Simulation summary

COH* → OH* + C* on Ru(10-15)
functional: RPBE//rev-vdW-DF2
energy barrier for the surface reaction from the adsorbed initial state: 0.52 eV

elementary step SiH3Cl* + * → SiH3* + Cl* on Mo(110)
functional: rev-vdW-DF2
remark: this method missed its lab check; it probably has a faster way to split; the saddle is mainly another motion than the bond's breaking
energy barrier for the surface reaction from the adsorbed initial state: 0.38 eV
Ea,app (from the gas-phase reactant): -2.14 eV